Within r²SCAN's bands fitted to HSE06's (with spin-orbit coupling), CuAu2TaTe4 (space group P-42m) (temperature: 600, bands: hse06, carriers: electrons, doping: 19) is found to have an E_CBM − E_VBM of the bands used (HSE06+SOC) of 1.40 eV.
Within r²SCAN's bands fitted to HSE06's (with spin-orbit coupling), CdZnAs4 (space group P41) (temperature: 900, bands: hse06, carriers: holes, doping: 19) is found to have an E_CBM − E_VBM of the bands used (HSE06+SOC) of 1.56 eV.
Within r²SCAN's bands fitted to HSE06's (with spin-orbit coupling), CuSbTe2 (space group P3m1) (temperature: 300, bands: hse06, carriers: holes, doping: 19) is found to have an E_CBM − E_VBM of the bands used (HSE06+SOC) of 0.37 eV.
Within r²SCAN's bands fitted to HSE06's (with spin-orbit coupling), MgCd3Sb8 (space group C222) (temperature: 300, bands: hse06, carriers: holes, doping: 19) is found to have an E_CBM − E_VBM of the bands used (HSE06+SOC) of 0.62 eV.
Within r²SCAN's bands fitted to HSE06's (with spin-orbit coupling), Th3P4 (space group I-43d) (temperature: 600, bands: hse06, carriers: electrons, doping: 19) is found to have an E_CBM − E_VBM of the bands used (HSE06+SOC) of 0.55 eV.
LiZr2RhIrCuSn2 (space group R3m) was studied in r²SCAN's bands fitted to HSE06's (with spin-orbit coupling), where its E_CBM − E_VBM of the bands used (HSE06+SOC) equals 0.68 eV.
antimony(III) telluride (Sb2Te3) (space group P-3m1) (temperature: 600, bands: hse06, carriers: electrons, doping: 19) was studied in r²SCAN's bands fitted to HSE06's (with spin-orbit coupling), where its E_CBM − E_VBM of the bands used (HSE06+SOC) equals 0.16 eV.
Within r²SCAN's bands fitted to HSE06's (with spin-orbit coupling), CuAsTeSe (space group Pnma) (temperature: 600, bands: hse06, carriers: holes, doping: 19) is found to have an E_CBM − E_VBM of the bands used (HSE06+SOC) of 0.68 eV.
Cu2ZnTiTe4 (space group P31) (temperature: 900, bands: hse06, carriers: holes, doping: 19) was studied in r²SCAN's bands fitted to HSE06's (with spin-orbit coupling), where its E_CBM − E_VBM of the bands used (HSE06+SOC) equals 1.86 eV.
Within r²SCAN's bands fitted to HSE06's (with spin-orbit coupling), Cu3TaTe2Se2 (space group Cmm2) (temperature: 900, bands: hse06, carriers: electrons, doping: 19) is found to have an E_CBM − E_VBM of the bands used (HSE06+SOC) of 1.87 eV.
NaAlTe3 (space group Pnma) (temperature: 600, bands: hse06, carriers: electrons, doping: 19) was studied in r²SCAN's bands fitted to HSE06's (with spin-orbit coupling), where its E_CBM − E_VBM of the bands used (HSE06+SOC) equals 1.50 eV.
Within r²SCAN's bands fitted to HSE06's (with spin-orbit coupling), Al2Te5 (space group I4/m) (temperature: 300, bands: hse06, carriers: electrons, doping: 19) is found to have an E_CBM − E_VBM of the bands used (HSE06+SOC) of 1.58 eV.
Within r²SCAN's bands fitted to HSE06's (with spin-orbit coupling), K2AuBi (space group Cmcm) (temperature: 600, bands: hse06, carriers: electrons, doping: 19) is found to have an E_CBM − E_VBM of the bands used (HSE06+SOC) of 1.28 eV.
Within r²SCAN's bands fitted to HSE06's (with spin-orbit coupling), AcCoC2 (space group P41) (temperature: 600, bands: hse06, carriers: electrons, doping: 19) is found to have an E_CBM − E_VBM of the bands used (HSE06+SOC) of 0.55 eV.
Within r²SCAN's bands fitted to HSE06's (with spin-orbit coupling), Bi2NiO4 (space group P4/ncc) (temperature: 600, bands: hse06, carriers: holes, doping: 19) is found to have an E_CBM − E_VBM of the bands used (HSE06+SOC) of 2.26 eV.
AgCuZn2Au2Si2Te8 (space group P2) was studied in r²SCAN's bands fitted to HSE06's (with spin-orbit coupling), where its E_CBM − E_VBM of the bands used (HSE06+SOC) equals 0.91 eV.
Within r²SCAN's bands fitted to HSE06's (with spin-orbit coupling), AuAsTe (space group C2/c) (temperature: 600, bands: hse06, carriers: electrons, doping: 19) is found to have an E_CBM − E_VBM of the bands used (HSE06+SOC) of 0.58 eV.
CsKIn2Sb8 (space group P2) (temperature: 600, bands: hse06, carriers: electrons, doping: 19) was studied in r²SCAN's bands fitted to HSE06's (with spin-orbit coupling), where its E_CBM − E_VBM of the bands used (HSE06+SOC) equals 1.44 eV.
Within r²SCAN's bands fitted to HSE06's (with spin-orbit coupling), MgCd2Sb6 (space group I4122) (temperature: 600, bands: hse06, carriers: holes, doping: 19) is found to have an E_CBM − E_VBM of the bands used (HSE06+SOC) of 0.43 eV.
Within r²SCAN's bands fitted to HSE06's (with spin-orbit coupling), TlCu2VTe4 (space group Cc) (temperature: 600, bands: hse06, carriers: holes, doping: 19) is found to have an E_CBM − E_VBM of the bands used (HSE06+SOC) of 0.85 eV.
Te8S (space group C2) (temperature: 600, bands: hse06, carriers: holes, doping: 19) was studied in r²SCAN's bands fitted to HSE06's (with spin-orbit coupling), where its E_CBM − E_VBM of the bands used (HSE06+SOC) equals 0.83 eV.
W3MoTe2Se6 (space group R3m) (temperature: 600, bands: hse06, carriers: electrons, doping: 19) was studied in r²SCAN's bands fitted to HSE06's (with spin-orbit coupling), where its E_CBM − E_VBM of the bands used (HSE06+SOC) equals 1.34 eV.
Within r²SCAN's bands fitted to HSE06's (with spin-orbit coupling), LiZrPdIn (space group F-43m) (temperature: 600, bands: hse06, carriers: holes, doping: 19) is found to have an E_CBM − E_VBM of the bands used (HSE06+SOC) of 0.81 eV.
AuAlSiTe4 (space group I-4) (temperature: 600, bands: hse06, carriers: holes, doping: 19) was studied in r²SCAN's bands fitted to HSE06's (with spin-orbit coupling), where its E_CBM − E_VBM of the bands used (HSE06+SOC) equals 1.13 eV.
CdAlSbSe (space group R3m) (temperature: 600, bands: hse06, carriers: holes, doping: 19) was studied in r²SCAN's bands fitted to HSE06's (with spin-orbit coupling), where its E_CBM − E_VBM of the bands used (HSE06+SOC) equals 1.06 eV.
Within r²SCAN's bands fitted to HSE06's (with spin-orbit coupling), CdZnAs2P2 (space group C2221) (temperature: 600, bands: hse06, carriers: electrons, doping: 19) is found to have an E_CBM − E_VBM of the bands used (HSE06+SOC) of 1.38 eV.
CdZn2Te3 (space group Cc) (temperature: 600, bands: hse06, carriers: holes, doping: 19) was studied in r²SCAN's bands fitted to HSE06's (with spin-orbit coupling), where its E_CBM − E_VBM of the bands used (HSE06+SOC) equals 1.64 eV.
alpha-mercuric sulfide (temperature: 600, bands: hse06, carriers: electrons, doping: 19) was studied in r²SCAN's bands fitted to HSE06's (with spin-orbit coupling), where its E_CBM − E_VBM of the bands used (HSE06+SOC) equals 2.51 eV.
Within r²SCAN's bands fitted to HSE06's (with spin-orbit coupling), LiCuAsP3 (space group P21) (temperature: 600, bands: hse06, carriers: holes, doping: 19) is found to have an E_CBM − E_VBM of the bands used (HSE06+SOC) of 1.52 eV.
B2O3 (space group Pbcn) (temperature: 300, bands: hse06, carriers: electrons, doping: 19) was studied in r²SCAN's bands fitted to HSE06's (with spin-orbit coupling), where its E_CBM − E_VBM of the bands used (HSE06+SOC) equals 10.58 eV.
Within r²SCAN's bands fitted to HSE06's (with spin-orbit coupling), Sn2GeTe3 (space group Pnma) is found to have an E_CBM − E_VBM of the bands used (HSE06+SOC) of 0.67 eV.
Cu6HfTaTe7I (space group Cm) was studied in r²SCAN's bands fitted to HSE06's (with spin-orbit coupling), where its E_CBM − E_VBM of the bands used (HSE06+SOC) equals 1.70 eV.